Simulation summary

Compound & Symmetry & Functional & Remark & Result \\
\hline
Mg2SeIBr & C2/m & LDA & - & polycrystalline shear modulus in the Voigt-Reuss-Hill approximation 17.34 GPa; Young's modulus (Voigt–Reuss–Hill average) 44.58 GPa; highest Γ-point phonon frequency of the simulation cell 336.9 1/cm; Poisson's ratio (Hill) 0.285 \\
CoPt3Ni2 & Cmmm & EAM (force field) & - & polycrystalline shear modulus in the Voigt-Reuss-Hill approximation 59.34 GPa; Young's modulus (Voigt–Reuss–Hill average) 163.3 GPa; Poisson's ratio (Hill) 0.376; polycrystalline longitudinal sound velocity 4.247 km/s; transverse acoustic velocity v$_{T}$ in polycrystalline form 1.891 km/s; Debye characteristic temperature from elastic data 272.3 K \\
Sc5SiSeS4 & C2/m & MACE-MPA-0 (machine-learned potential) & - & polycrystalline shear modulus in the Voigt-Reuss-Hill approximation 50.38 GPa; Young's modulus (Voigt–Reuss–Hill average) 121.5 GPa; highest Γ-point phonon frequency of the simulation cell 351.2 1/cm; energy relative to the composition-weighted average of Sc$_{5}$SiSe$_{5}$ and Sc$_{5}$SiS$_{5}$ in their C2/m forms -2.466 meV per atom; Poisson's ratio (Hill) 0.206; polycrystalline longitudinal sound velocity 6.276 km/s \\
Ca$_{2}$AuO$_{2}$Cl & R-3m, #166 & HSE06 & - & polycrystalline shear modulus in the Voigt-Reuss-Hill approximation 24.10 GPa; Young's modulus (Voigt–Reuss–Hill average) 64.11 GPa; C$_{11}$ 101.4 GPa; C$_{12}$ 50.58 GPa; C$_{13}$ 36.44 GPa; C$_{33}$ 115.3 GPa \\
HfTiNb2Ge2 & I4mm & PET-OMat-S (machine-learned potential) & - & polycrystalline shear modulus in the Voigt-Reuss-Hill approximation 61.68 GPa; Young's modulus (Voigt–Reuss–Hill average) 161.8 GPa; C$_{11}$ 191.9 GPa; C$_{12}$ 142.4 GPa; C$_{13}$ 84.15 GPa; C$_{33}$ 288.7 GPa \\
Mg3Y3AuCu2 & P-62m & PET-OMAD-S (machine-learned potential) & - & polycrystalline shear modulus in the Voigt-Reuss-Hill approximation 20.98 GPa; Young's modulus (Voigt–Reuss–Hill average) 56.65 GPa; C$_{11}$ 87.67 GPa; C$_{12}$ 48.55 GPa; C$_{13}$ 55.03 GPa; C$_{33}$ 74.91 GPa \\
Li$_{2}$Mg$_{2}$BiAs (lithium magnesium bismuth arsenide) & P-4m2, #115 & r2SCAN & - & polycrystalline shear modulus in the Voigt-Reuss-Hill approximation 31.59 GPa; Young's modulus (Voigt–Reuss–Hill average) 75.62 GPa; energy relative to the composition-weighted average of LiMgAs and LiMgBi in their F-43m forms 31.80 meV per atom; Poisson's ratio (Hill) 0.197; polycrystalline longitudinal sound velocity 4.451 km/s; transverse acoustic velocity v$_{T}$ in polycrystalline form 2.735 km/s \\
SrCaAuAsO$_{6}$ & Cm, #8 & MACE-MPA-0 (machine-learned potential) & - & polycrystalline shear modulus in the Voigt-Reuss-Hill approximation 24.62 GPa; Young's modulus (Voigt–Reuss–Hill average) 68.03 GPa; highest Γ-point phonon frequency of the simulation cell 668.3 1/cm; energy relative to the composition-weighted average of Sr$_{2}$AuAsO$_{6}$ and Ca$_{2}$AuAsO$_{6}$ in their C2/m forms 7.475 meV per atom; Poisson's ratio (Hill) 0.382; polycrystalline longitudinal sound velocity 4.571 km/s \\
HgAlGaSe$_{2}$ (mercury aluminum gallium selenide) & C2/m, #12 & PET-MAD-S 1.6 (machine-learned potential) & - & polycrystalline shear modulus in the Voigt-Reuss-Hill approximation 10.55 GPa; Young's modulus (Voigt–Reuss–Hill average) 26.45 GPa; highest Γ-point phonon frequency of the simulation cell 395.8 1/cm; energy relative to the composition-weighted average of HgGa$_{2}$Se$_{2}$ and HgAl$_{2}$Se$_{2}$ in their C2/m forms -13.81 meV per atom; Poisson's ratio (Hill) 0.254; polycrystalline longitudinal sound velocity 2.418 km/s \\
Bi$_{2}$Sb$_{2}$AsP$_{3}$ & Cm, #8 & MACE-MPA-0 (machine-learned potential) & - & polycrystalline shear modulus in the Voigt-Reuss-Hill approximation 14.76 GPa; Young's modulus (Voigt–Reuss–Hill average) 39.04 GPa; highest Γ-point phonon frequency of the simulation cell 225.8 1/cm; energy relative to the composition-weighted average of BiSbAs$_{2}$ and BiSbP$_{2}$ in their Pm forms 0.593 meV per atom; Poisson's ratio (Hill) 0.322; polycrystalline longitudinal sound velocity 2.930 km/s \\
Al$_{3}$GaS$_{6}$ (aluminum gallium sulfide) & Cm, #8 & SevenNet-0 (machine-learned potential) & - & polycrystalline shear modulus in the Voigt-Reuss-Hill approximation 15.37 GPa; Young's modulus (Voigt–Reuss–Hill average) 38.96 GPa; highest Γ-point phonon frequency of the simulation cell 477.2 1/cm; energy relative to the composition-weighted average of Ga$_{2}$S$_{3}$ and Al$_{2}$S$_{3}$ in their I41md forms 0.892 meV per atom; Poisson's ratio (Hill) 0.268; polycrystalline longitudinal sound velocity 4.609 km/s \\
TiV3In2 & Amm2 & PET-OMat-S (machine-learned potential) & - & polycrystalline shear modulus in the Voigt-Reuss-Hill approximation 60.04 GPa; Young's modulus (Voigt–Reuss–Hill average) 153.4 GPa; highest Γ-point phonon frequency of the simulation cell 259.7 1/cm; energy relative to the composition-weighted average of V$_{2}$In and Ti$_{2}$In in their I4/mmm forms 37.24 meV per atom; Poisson's ratio (Hill) 0.277; polycrystalline longitudinal sound velocity 5.254 km/s \\
CsAg$_{3}$Te$_{2}$ (cesium silver telluride) & C2/m, #12 & HSE06 & - & polycrystalline shear modulus in the Voigt-Reuss-Hill approximation 4.77 GPa; Young's modulus (Voigt–Reuss–Hill average) 12.06 GPa; Poisson's ratio (Hill) 0.264; polycrystalline longitudinal sound velocity 1.766 km/s; transverse acoustic velocity v$_{T}$ in polycrystalline form 1.000 km/s; Debye characteristic temperature from elastic data 95.77 K \\
IrPt4Pd3 & I4/mmm & PET-OMat-S (machine-learned potential) & - & polycrystalline shear modulus in the Voigt-Reuss-Hill approximation 67.46 GPa; Young's modulus (Voigt–Reuss–Hill average) 183.5 GPa; C$_{11}$ 280.7 GPa; C$_{12}$ 191.7 GPa; C$_{13}$ 186.7 GPa; C$_{33}$ 278.0 GPa \\
Cu$_{3}$HgCo$_{4}$S$_{8}$ (copper mercury cobalt sulfide) & R-3m, #166 & PET-OMat-S (machine-learned potential) & - & polycrystalline shear modulus in the Voigt-Reuss-Hill approximation 30.21 GPa; Young's modulus (Voigt–Reuss–Hill average) 81.70 GPa; C$_{11}$ 130.2 GPa; C$_{12}$ 48.43 GPa; C$_{13}$ 61.51 GPa; C$_{33}$ 280.7 GPa \\
Sc4Ir3RhPt4Zn4 & P-43m & PET-OMat-S (machine-learned potential) & - & polycrystalline shear modulus in the Voigt-Reuss-Hill approximation 36.19 GPa; Young's modulus (Voigt–Reuss–Hill average) 101.0 GPa; highest Γ-point phonon frequency of the simulation cell 290.0 1/cm; energy relative to the composition-weighted average of ScRhPtZn and ScIrPtZn in their F-43m forms 0.033 meV per atom; Poisson's ratio (Hill) 0.395 \\
Nb2W2CN3 & P3m1 & PET-OMat-S (machine-learned potential) & - & polycrystalline shear modulus in the Voigt-Reuss-Hill approximation 207.9 GPa; Young's modulus (Voigt–Reuss–Hill average) 517.8 GPa; C$_{11}$ 616.6 GPa; C$_{12}$ 201.2 GPa; C$_{13}$ 175.9 GPa; C$_{33}$ 715.7 GPa \\
Mg$_{2}$ZnV$_{2}$O$_{8}$ (magnesium zinc vanadium oxide) & C2/m, #12 & PET-OMAD-S+D3(BJ) (machine-learned potential) & - & polycrystalline shear modulus in the Voigt-Reuss-Hill approximation 68.75 GPa; Young's modulus (Voigt–Reuss–Hill average) 175.1 GPa; highest Γ-point phonon frequency of the simulation cell 860.6 1/cm; energy relative to the composition-weighted average of Mg$_{3}$V$_{2}$O$_{8}$ and Zn$_{3}$V$_{2}$O$_{8}$ in their R-3m forms -2.152 meV per atom; Poisson's ratio (Hill) 0.274; polycrystalline longitudinal sound velocity 7.338 km/s \\
WPd7 & I4/mmm & PET-OMat-S (machine-learned potential) & - & polycrystalline shear modulus in the Voigt-Reuss-Hill approximation 69.14 GPa; Young's modulus (Voigt–Reuss–Hill average) 183.6 GPa; C$_{11}$ 243.7 GPa; C$_{12}$ 143.5 GPa; C$_{13}$ 148.2 GPa; C$_{33}$ 231.9 GPa \\
In$_{4}$Al$_{2}$B$_{2}$Sb$_{5}$As$_{3}$ & Imm2, #44 & MACE-MPA-0 (machine-learned potential) & - & polycrystalline shear modulus in the Voigt-Reuss-Hill approximation 17.33 GPa; Young's modulus (Voigt–Reuss–Hill average) 46.72 GPa; highest Γ-point phonon frequency of the simulation cell 418.5 1/cm; Poisson's ratio (Hill) 0.348; hardness (Vickers, empirical estimate) 2.617 GPa; polycrystalline longitudinal sound velocity 3.782 km/s \\
Ti$_{2}$PtAl$_{3}$ intermetallic & Cmmm, #65 & EAM (force field) & doubtful: it relaxed to a cell whose proportions differ from the given one's by over 8% & polycrystalline shear modulus in the Voigt-Reuss-Hill approximation 29.89 GPa; Young's modulus (Voigt–Reuss–Hill average) 82.12 GPa; Poisson's ratio (Hill) 0.374; polycrystalline longitudinal sound velocity 4.873 km/s; transverse acoustic velocity v$_{T}$ in polycrystalline form 2.188 km/s; Debye characteristic temperature from elastic data 288.7 K \\
Mg4RuRhIrAu & P2/m & PET-OMAD-S (machine-learned potential) & - & polycrystalline shear modulus in the Voigt-Reuss-Hill approximation 59.82 GPa; Young's modulus (Voigt–Reuss–Hill average) 154.7 GPa; highest Γ-point phonon frequency of the simulation cell 336.4 1/cm; energy relative to the composition-weighted average of Mg$_{4}$Rh$_{2}$IrAu and Mg$_{4}$Ru$_{2}$IrAu in their R-3m forms -1.868 meV per atom; Poisson's ratio (Hill) 0.293; polycrystalline longitudinal sound velocity 4.633 km/s \\
MgTe & Fm-3m & PBEsol & - & polycrystalline shear modulus in the Voigt-Reuss-Hill approximation 33.06 GPa; Young's modulus (Voigt–Reuss–Hill average) 81.25 GPa; C$_{11}$ 99.60 GPa; C$_{12}$ 25.10 GPa; C$_{44}$ 30.52 GPa; Poisson's ratio (Hill) 0.229 \\
Co$_{8}$Pt$_{3}$ intermetallic & C2/m, #12 & PET-OMat-S (machine-learned potential) & - & polycrystalline shear modulus in the Voigt-Reuss-Hill approximation 90.53 GPa; Young's modulus (Voigt–Reuss–Hill average) 212.0 GPa; highest Γ-point phonon frequency of the simulation cell 232.6 1/cm; Poisson's ratio (Hill) 0.171; polycrystalline longitudinal sound velocity 4.187 km/s; transverse acoustic velocity v$_{T}$ in polycrystalline form 2.638 km/s \\